Relaxed structures from a DFT study of Ga on As's site near the interface of Al2O3 on cation-terminated In0.5Ga0.5As(001)

They can include metastable forms and reference structures, such as a clean host or a free molecule. Learned potentials proposed many of the starting structures, and made any amorphous part.

A periodic cell (Al116As95Ga57H4In56O196, charge +2), relaxed in HSE06:
524
Lattice="11.849 11.7451 0 -11.849 11.7451 0 0.4268 0.5867 31.418" pbc="T T T"
In -5.335 5.626 0.016
In -11.359 11.861 0.046
In 0.489 11.865 0.039
In -5.315 17.391 0.001
Ga -2.754 3.137 0.083
O -3.993 10.582 0.114
O 7.875 10.608 0.102
Ga -2.739 14.901 0.071
Ga 2.668 3.32 0.212
Ga 2.662 15.054 0.216
In -0.418 6.612 0.266
In -0.397 18.371 0.252
In -5.702 11.807 0.441
In 6.145 11.811 0.44
Ga -8.912 9.18 0.839
Ga 2.924 9.18 0.831
Ga -2.88 9.278 0.818
Ga 8.982 9.296 0.796
As 4.392 4.771 1.498
As 4.404 16.482 1.517
As -4.187 13.56 1.637
As -1.57 16.483 1.643
As -1.585 4.723 1.657
As 7.538 7.5 1.707
As 7.655 13.553 1.654
As -4.295 7.464 1.757
As 1.553 7.483 1.821
As -10.149 13.424 1.82
As 1.689 13.409 1.819
As 1.57 19.228 1.823
As -1.302 10.782 1.871
As 10.56 10.79 1.862
As -7.394 10.64 2.015
As 4.433 10.645 1.998
In -5.892 15.046 3.011
In 0.054 3.224 3.101
In 0.075 14.99 3.087
In 5.943 15.009 3.07
Ga 3.118 6.103 3.182
Ga 9.032 12.115 3.214
Ga -2.794 12.158 3.203
Ga 3.133 17.836 3.175
Ga -2.921 17.897 3.185
Ga -2.945 6.074 3.258
In -5.827 8.96 3.275
In 6.013 8.982 3.255
In 0.089 9.127 3.3
In 0.105 20.883 3.286
Ga -8.835 12.095 3.382
Ga 3.017 12.102 3.397
As 1.691 4.645 4.619
As 7.647 10.543 4.615
As 1.718 16.38 4.62
As -4.339 16.481 4.594
As -1.523 1.848 4.703
As -4.31 4.618 4.693
As -7.48 7.598 4.737
As -1.533 7.59 4.68
As 4.34 7.632 4.717
As -4.143 10.56 4.656
As -7.377 13.625 4.697
As -1.526 13.624 4.718
As 4.479 13.552 4.715
As -1.519 19.351 4.666
As -10.141 10.553 4.797
As 1.677 10.556 4.793
In -6.05 11.78 5.914
In 0.04 0.311 6.142
In 0.103 6.127 6.113
In 6.004 6.204 6.132
Ga 8.98 9.098 6.125
In 6.054 11.997 6.119
Ga -2.947 15.145 6.058
In 0.142 17.895 6.074
Ga -2.91 3.222 6.194
Ga 2.997 3.225 6.17
In -5.854 6.117 6.163
Ga -2.856 9.047 6.19
Ga -8.818 9.056 6.223
Ga 3.036 9.105 6.235
In 0.05 12.076 6.165
Ga 3.06 14.966 6.162
As 1.658 1.752 7.631
As -1.504 4.69 7.618
As 4.376 4.734 7.578
As -4.251 7.594 7.629
As 1.656 7.602 7.635
As 7.6 7.649 7.611
As -1.52 10.554 7.639
As 4.443 10.572 7.635
As 10.327 10.559 7.614
As 1.69 13.495 7.628
As 7.603 13.465 7.644
As 4.406 16.418 7.647
As -1.48 16.454 7.591
As -7.422 10.529 7.706
Ga -3.813 13.524 7.722
As 1.666 19.335 7.658
Ga -2.835 17.938 9.03
In 0.06 3.214 9.113
Ga -2.861 6.139 9.101
Ga 3.019 6.172 9.123
In -5.83 9.012 9.144
In 0.069 9.068 9.119
In 6.009 9.098 9.113
Ga -8.849 12.026 9.094
Ga 3.059 12.025 9.099
Ga 8.974 12.009 9.111
In 0.079 14.944 9.089
In 6.01 14.946 9.104
Ga 3.04 17.862 9.111
In 0.052 20.826 9.083
Ga -2.914 11.822 9.277
In -6.089 15.172 9.301
As 1.675 10.544 10.548
As -4.156 16.4 10.509
As -4.233 4.683 10.56
As 1.668 4.688 10.567
As -1.496 7.577 10.593
As 4.436 7.584 10.569
As -10.199 10.542 10.553
As 7.614 10.539 10.58
As -7.449 13.424 10.605
As -1.492 13.436 10.573
As 4.413 13.492 10.573
As 10.345 13.469 10.585
As 1.647 16.429 10.569
As -1.504 19.338 10.577
As 4.408 19.3 10.592
As -4.266 10.407 10.7
Ga -2.861 3.229 12.031
Ga 3.014 3.235 12.04
Ga 3.015 9.042 11.995
Ga 8.961 9.045 12.034
In 6.048 12.052 12.032
Ga -2.828 14.922 12.045
Ga 3.029 14.966 12.012
Ga 3.001 20.782 11.988
In 0.103 6.137 12.103
In 6.046 6.131 12.06
Ga -2.86 8.958 12.126
In -5.784 12.016 12.088
In 0.112 11.972 12.093
In 11.926 11.998 12.075
In 0.093 17.891 12.086
In 6.048 17.871 12.088
As -7.463 10.498 13.384
As 4.406 10.513 13.367
As 1.649 1.799 13.498
As 4.432 4.651 13.491
As -1.519 10.479 13.519
As 10.316 10.486 13.502
As -4.217 13.543 13.516
As 1.656 13.555 13.497
As 7.625 13.552 13.498
As -1.482 16.387 13.541
As 4.411 16.397 13.496
As -1.483 4.643 13.555
As -4.205 7.535 13.63
As 1.674 7.639 13.56
As -4.188 19.306 13.559
As 1.66 19.386 13.558
Ga -8.775 12.013 14.788
Ga 3.082 12.013 14.78
In -5.859 9.13 14.911
In 5.994 9.126 14.883
Ga -2.848 12.022 14.924
Ga 8.988 12.035 14.904
Ga 3.064 6.123 14.955
In -5.872 14.942 15.026
In 5.974 14.942 15.012
Ga 3.055 17.864 14.953
In 0.086 3.224 15.11
Ga -2.818 6.04 15.113
In -0.022 8.994 15.085
In 0.088 14.966 15.106
Ga -2.822 17.8 15.082
In -0.039 20.746 15.068
As -10.258 10.707 16.232
As 1.605 10.708 16.234
As -4.399 10.761 16.321
As 7.449 10.756 16.304
As -7.326 13.218 16.346
As 4.522 13.222 16.344
As 4.515 7.568 16.384
As 4.502 19.31 16.391
As 1.772 4.702 16.496
As -1.469 13.343 16.498
As 10.374 13.34 16.492
As -4.202 16.288 16.537
As 7.637 16.275 16.548
As 1.762 16.45 16.499
As -1.445 7.439 16.692
As -1.453 19.187 16.677
Ga 2.913 9.057 17.423
Ga 2.903 20.802 17.422
Ga -3.081 9.109 17.508
Ga 8.764 9.113 17.501
Ga -8.763 14.655 17.647
Ga 3.083 14.656 17.646
In -5.428 6.449 17.81
In -5.424 18.195 17.81
In 0.418 0.51 18.028
In 0.427 12.251 18.032
Ga -2.97 14.563 18.021
Ga 8.873 14.56 18.019
O 1.542 8.007 18.161
O 1.532 19.754 18.162
In 0.511 6.198 18.318
In -5.747 12.139 18.307
In 6.098 12.136 18.3
In 0.507 17.942 18.321
O -4.462 8.165 18.394
O 7.388 8.166 18.393
O 1.631 2.132 18.59
O 1.63 13.878 18.593
O -3.989 13.239 18.937
O 7.857 13.231 18.933
H -2.197 3.706 19.027
O -7.495 15.084 18.952
O 4.35 15.085 18.951
H -2.203 15.467 19.026
O -9.005 10.021 19.093
O 2.849 10.019 19.094
O -3.075 10.162 19.121
O 8.774 10.164 19.115
O 3.395 6.026 19.518
O 3.391 17.771 19.519
Al 1.383 8.989 19.599
O -7.485 12.454 19.602
O 4.362 12.454 19.6
Al 1.379 20.736 19.6
O -6.089 10.269 19.672
O 5.762 10.271 19.67
O 0.75 4.632 19.764
Al 4.599 4.842 19.801
Al -4.603 9.301 19.764
Al 7.249 9.303 19.762
O -0.31 9.351 19.847
O 0.748 16.378 19.768
Al 4.596 16.588 19.801
O -5.761 17.58 19.79
O 6.084 17.582 19.791
O -0.314 21.096 19.847
O -0.182 11.778 19.944
O 11.668 11.777 19.942
Al 1.182 2.966 20.08
Al -1.631 10.645 20.135
Al 10.216 10.646 20.132
Al 1.181 14.712 20.082
Al -7.781 10.796 20.15
Al 4.071 10.797 20.151
O -0.026 6.966 20.464
O -0.03 18.711 20.464
Al -7.44 13.998 20.587
Al 4.408 13.999 20.585
O -0.351 2.508 20.82
Al -3.804 13.227 20.762
Al 8.044 13.225 20.758
O -0.353 14.254 20.821
O -5.541 13.958 20.905
O 6.308 13.959 20.901
Al 3.131 6.817 21.002
O 2.303 8.325 20.952
Al 3.129 18.563 21.002
O 2.3 20.071 20.951
O 2.634 2.94 21.092
O -2.245 12.238 21.12
O 9.604 12.239 21.116
O 2.633 14.686 21.093
Al 0.493 5.522 21.249
O -4.624 8.213 21.195
O 7.225 8.214 21.193
Al -0.805 8.346 21.338
Al 0.49 17.268 21.252
Al -0.809 20.093 21.337
Al -5.618 6.716 21.36
Al 6.233 6.716 21.36
O -2.225 9.535 21.405
O -7.062 15.772 21.382
O 4.787 15.773 21.381
O -2.23 21.282 21.402
O -3.246 14.848 21.5
O 8.603 14.847 21.496
Al -0.396 12.599 21.635
Al 11.455 12.598 21.631
O -8.624 10.628 21.796
O 3.226 10.628 21.796
Al -1.519 3.29 21.94
O -4.469 11.939 21.931
O 7.38 11.939 21.928
Al -1.519 15.037 21.943
Al -5.103 15.438 21.914
Al 6.746 15.438 21.91
O 2.155 5.667 21.992
O 4.587 6.932 21.984
O 2.154 17.414 21.995
O 4.586 18.679 21.985
O -0.853 4.914 22.231
O -7.506 12.944 22.174
O 4.344 12.943 22.172
O -0.856 16.66 22.235
Al 3.103 4.09 22.439
O -10.566 12.676 22.384
O 1.282 12.676 22.384
Al 3.102 15.835 22.44
O -4.882 17.188 22.354
O 6.97 17.187 22.351
O -1.916 7.393 22.467
Al -3.318 8.553 22.492
O 0.377 9.051 22.523
Al 2.193 9.257 22.467
O -1.918 19.141 22.466
Al -3.32 20.301 22.491
O 0.375 20.797 22.521
Al 2.191 21.002 22.468
Al -5.827 12.843 22.618
Al 6.022 12.844 22.616
Al -2.833 11.498 22.81
Al 9.016 11.5 22.807
Al -8.943 12.113 22.817
Al 2.906 12.115 22.816
O -0.949 11.44 23.02
O 10.901 11.441 23.016
O -0.804 2.323 23.246
O -0.805 14.065 23.246
O -5.286 14.445 23.361
O 6.564 14.446 23.357
Al -1.528 6.035 23.488
Al -1.533 17.784 23.49
O 1.642 3.753 23.608
O 2.92 8.105 23.627
O 1.64 15.499 23.608
O 2.918 19.851 23.628
O 4.191 4.764 23.695
O -3.264 9.963 23.66
O 8.586 9.966 23.659
O 4.191 16.511 23.694
Al 1.075 2.067 23.785
Al 3.844 6.568 23.799
O -4.214 7.69 23.83
O 7.635 7.694 23.829
Al -0.006 10.225 23.809
Al 1.075 13.812 23.786
Al 3.84 18.313 23.798
Al -0.006 21.972 23.807
Al -4.519 5.986 24.033
O -2.971 12.911 23.958
O 8.88 12.914 23.954
Al -4.532 17.738 24.039
O 1.827 10.334 24.058
O 1.827 22.079 24.058
O -2.856 5.18 24.238
O -2.862 16.931 24.241
O -0.058 6.365 24.438
O -5.64 12.214 24.385
O 6.21 12.217 24.382
O -9.018 13.035 24.357
O 2.831 13.039 24.355
O -0.06 18.113 24.437
Al -4.476 13.525 24.602
Al 7.375 13.528 24.597
Al 1.223 5.115 24.725
O 5.31 6.815 24.74
Al 1.219 16.861 24.723
O 5.302 18.556 24.746
Al -1.503 13.435 24.904
Al 10.347 13.437 24.903
Al -3.641 8.945 25.091
Al 8.208 8.948 25.09
Al 2.436 8.983 25.085
Al 2.435 20.728 25.088
O 0.275 1.472 25.233
O -0.789 9.562 25.234
O 0.274 13.215 25.233
Al -6.779 16.422 25.241
Al 5.071 16.437 25.242
O -5.017 16.54 25.243
O 6.836 16.544 25.242
O -0.789 21.31 25.232
O 2.668 5.946 25.251
O 2.665 17.691 25.25
O -5.463 9.554 25.4
O 6.387 9.559 25.399
O -2.342 7.571 25.546
O -2.343 19.32 25.545
Al -3.28 4.151 25.712
Al -0.412 7.776 25.697
Al -3.282 15.896 25.709
Al -0.413 19.525 25.696
O -1.58 3.369 25.787
O -1.582 15.113 25.783
Al -6.423 8.167 25.894
Al 5.428 8.17 25.891
Al -5.737 11.236 25.861
Al 6.113 11.24 25.86
Al -8.125 13.227 25.879
Al 3.726 13.234 25.877
O -7.201 14.795 25.966
O 4.648 14.804 25.965
O -3.983 14.273 26.065
O 7.868 14.274 26.061
O 1.281 8.319 26.204
O 3.76 8.774 26.206
O 1.279 20.068 26.207
O 3.759 20.517 26.21
O 1.065 4.322 26.31
O -2.065 12.255 26.284
O 9.785 12.258 26.279
O 1.062 16.068 26.308
O -7.236 11.834 26.547
O 4.615 11.84 26.545
O -3.22 9.706 26.685
O 8.629 9.709 26.684
Al -1.528 10.514 26.69
Al 10.321 10.517 26.687
Al 0.769 1.067 26.837
Al 0.769 12.811 26.837
O 4.561 5.375 26.908
O 4.56 17.127 26.913
Al 2.648 5.122 27.014
O -0.68 6.583 27.05
Al -2.442 6.662 27.049
Al 2.648 16.868 27.011
O -0.682 18.327 27.046
Al -2.444 18.409 27.046
Al -0.397 3.68 27.087
O -5.252 7.487 27.09
O 6.601 7.485 27.082
O 0.276 11.194 27.058
O -9.425 13.25 27.12
O 2.424 13.252 27.117
Al -0.4 15.425 27.083
O 0.278 22.939 27.055
O -4.871 12.064 27.214
O 6.981 12.066 27.213
O -3.098 5.055 27.254
O -3.098 16.8 27.251
Al -3.357 13.036 27.366
Al 8.493 13.039 27.365
Al 2.63 8.111 27.583
Al 2.631 19.857 27.588
Al -6.97 15.43 27.729
Al 4.878 15.434 27.729
O -0.262 2.088 27.876
O -0.264 13.834 27.874
O 1.952 6.469 27.981
Al -4.182 8.844 28.024
Al 7.667 8.846 28.023
O 1.953 18.215 27.979
Al 5.625 6.346 28.119
Al 5.623 18.094 28.128
O 3.128 3.829 28.208
O -0.995 9.469 28.209
O 3.126 15.575 28.206
O -0.993 21.214 28.202
Al -6.413 12.144 28.344
Al 5.437 12.149 28.342
Al 0.292 6.221 28.44
O 4.195 7.582 28.393
Al 0.293 17.965 28.433
O 4.195 19.331 28.404
O -2.955 7.473 28.462
O -5.739 9.72 28.46
O 6.109 9.716 28.455
O -6.914 13.867 28.476
O 4.935 13.87 28.473
O -3.018 14.427 28.535
O 8.82 14.428 28.536
O -5.556 16.374 28.47
O 6.29 16.378 28.475
O -2.955 19.219 28.46
Al 0.391 10.435 28.61
Al 0.393 22.178 28.606
O -0.074 4.512 28.683
O 1.987 9.547 28.673
Al -8.744 13.721 28.748
Al 3.106 13.722 28.744
Al -3.815 15.976 28.709
Al 8.031 15.978 28.715
O -0.076 16.257 28.679
O 1.988 21.292 28.681
O -2.603 12.071 28.831
O 9.254 12.072 28.822
O -8.11 11.925 29.139
O 3.738 11.926 29.136
Al -1.275 13.173 29.216
Al 10.583 13.166 29.219
Al -1.826 8.484 29.447
Al -6.624 8.579 29.425
Al 5.22 8.577 29.417
Al -1.824 20.232 29.441
O -3.372 9.512 29.509
O 8.479 9.516 29.508
O 6.19 7.116 29.748
O -0.377 7.198 29.678
Al -8.794 10.493 29.747
Al 3.053 10.493 29.739
O -0.08 11.791 29.715
O -0.375 18.943 29.67
O -0.071 23.531 29.714
O -5.657 7.118 29.76
Al -3.78 11.161 29.76
Al 8.072 11.168 29.754
O -5.322 12.053 29.83
O 6.526 12.052 29.826
O 1.749 2.148 29.925
O 1.749 13.894 29.918
Al 0.65 3.543 30.009
Al 0.654 15.29 30.002
O -3.528 4.756 30.444
O -3.523 16.504 30.435
O -0.948 2.691 30.563
O -7.642 9.401 30.577
O 4.198 9.394 30.569
O -0.946 14.442 30.561
H -7.685 15.013 30.688
H 4.161 15.004 30.692
O 1.491 4.648 31.074
O 1.495 16.396 31.068
O -1.39 8.797 31.183
O -9.674 10.8 31.24
O 2.159 10.793 31.226
O -1.371 20.554 31.17
